DFT results

CaSbF5 [Cc]; HSE; calculated energy band gap 6.05 eV